{"formula": "MgIn2S4", "sg": "R-3m", "xc": "vdW-DF3-opt2", "remark": "without LO-TO splitting", "highest optical phonon frequency at Γ [cm⁻¹]": 391}
{"formula": "Ir2Co3Ag", "sg": "P3m1", "xc": "PET-OMat-S (machine-learned potential)", "remark": "without LO-TO splitting", "highest optical phonon frequency at Γ [cm⁻¹]": 279}
{"formula": "ScAuAg", "sg": "I4mm", "xc": "DFT (PBEsol)", "remark": "without LO-TO splitting", "highest optical phonon frequency at Γ [cm⁻¹]": 224}
{"formula": "Ti₆Al₂P", "sg": "P6̄2m", "xc": "PET-OMat-S (machine-learned potential)", "remark": "without LO-TO splitting", "highest optical phonon frequency at Γ [cm⁻¹]": 417}
{"formula": "Zr₃PtGa₅", "sg": "P6̄2m", "xc": "MACE-MPA-0 (machine-learned potential)", "remark": "without LO-TO splitting", "highest optical phonon frequency at Γ [cm⁻¹]": 220}
{"formula": "Cd₃Hg₂ZnSe₆", "sg": "P3m1", "xc": "MACE-MPA-0 (machine-learned potential)", "remark": "without LO-TO splitting", "highest optical phonon frequency at Γ [cm⁻¹]": 197}
{"formula": "Hf₃WCo₂Ge₃", "sg": "Amm2", "xc": "SevenNet-l3i5 (machine-learned potential)", "remark": "without LO-TO splitting", "highest optical phonon frequency at Γ [cm⁻¹]": 250}
{"formula": "Ba2Pd6GeAs", "sg": "R-3m", "xc": "HSE06 hybrid DFT", "remark": "without LO-TO splitting", "highest optical phonon frequency at Γ [cm⁻¹]": 283}